Calculated properties

trigonal V6AlSn [P3] by HSEsol (remark: doubtful: it includes the strain energy of another functional's geometry) → E − E(Pm-3 ordering) -38.43 meV/atom
trigonal ordered Cr3Sn0.5Si0.5 [P-3] by HSE06 hybrid DFT (remark: doubtful: it includes the strain energy of another functional's geometry) → E − E(Pm-3 ordering) -19.20 meV/atom
trigonal TiZr6Bi [P-3] by HSEsol (remark: doubtful: it includes the strain energy of another functional's geometry) → E − E(Pm-3 ordering) 0.357 meV/atom